Simulation summary

We ran rev-vdW-DF2 on MoO(NH)Cl4* on the Mo/N-terminated β-Mo2N(001) surface and found that its intramolecular N–H bond length of the adsorbed species is 1.03 Å and its intramolecular Mo–O bond length of the adsorbed species is 2.17 Å.
We ran rev-vdW-DF2 on Ta(NH2)(HF) adsorbed on N-terminated ε-TaN(10-11) (remark: some starts fell apart, so it may be short-lived) and found that its intramolecular N–H bond length of the adsorbed species is 1.02 Å.